1. Rh–(Me-amd) bond cleavage in Rh(Me-amd)(CO)2* on Rh(111), giving Rh(CO)2* + Me-amd*, Me-amd: N,N'-dimethylacetamidinate: harmonic transition-state theory on r²SCAN+rVV10//rev-vdW-DF2 (remark: the same calculation in rev-vdW-DF2 missed its lab check on barriers; a ligand is bound by another atom than usual; the slab's lower magnetic state isn't used) log10 of the forward rate coefficient in s⁻¹ at 200 °C 9.4, log10 of the forward rate coefficient in s⁻¹ at 300 °C 9.9, log10 of the forward rate coefficient in s⁻¹ at 400 °C 10.3, log10 of the reverse rate constant in s⁻¹ at 300 °C, per site at unit coverages 8.7
2. (CH3)3CN ligand loss, Mo((CH3)3CN)2(N(CH3)2)2* → Mo((CH3)3CN)(N(CH3)2)2* + (CH3)3CN*, on the (321) surface of molybdenum carrying 9.0 preadsorbed NH per nm², supercell area of 1.67 nm²: harmonic transition-state theory on RPBE//rev-vdW-DF2 (remark: the layer rearranges into a higher form than its reference, and a lower one may exist; it may split as it lands; the barrier may be far too high, as the path may not begin at the reactant's lowest pose; the search may have missed a lower arrangement of the layer; DFT didn't follow the whole path; may be too fast, as any rise to the separated fragments isn't counted; the reactant is unbound in this method, so this means little) log10 of the forward rate coefficient in s⁻¹ at 200 °C -20.9, log10 of the forward rate coefficient in s⁻¹ at 300 °C -15.1, log10 of the forward rate coefficient in s⁻¹ at 400 °C -11.0
3. Ir(CH2CHCH2)(CO)3* dissociation to Ir(CH2CCH2)(CO)3* + H* on CH2CHCH2/Ir(111) with 3.1 CH2CHCH2 species/nm², supercell area of 1.61 nm²: harmonic transition-state theory on RPBE//rev-vdW-DF2 (remark: a bond is so stretched that an adsorbate may be little more than its pieces; a ligand is bound by another atom than usual; the barrier may be far too high, as the path may not begin at the reactant's lowest pose; may be too fast, as any rise to the separated fragments isn't counted; the reactant is unbound in this method, so this means little) log10 of the forward rate coefficient in s⁻¹ at 200 °C 8.1, log10 of the forward rate coefficient in s⁻¹ at 300 °C 9.0, log10 of the forward rate coefficient in s⁻¹ at 400 °C 9.6
4. elementary step CH3CH2OH* ⟶ CH3CH2O* + H* on a Ru(0001) surface precovered with 4-isopropyltoluene at 0.6 nm⁻², 1.59 nm² cell, cymene: p-cymene: harmonic transition-state theory on optB88-vdW//rev-vdW-DF2 (remark: the same calculation in rev-vdW-DF2 missed its lab check on clean surfaces' barriers) log10 of the forward rate coefficient in s⁻¹ at 200 °C 9.1, log10 of the forward rate coefficient in s⁻¹ at 300 °C 9.8, log10 of the forward rate coefficient in s⁻¹ at 400 °C 10.3, log10 of the reverse rate constant in s⁻¹ at 300 °C, per site at unit coverages 3.5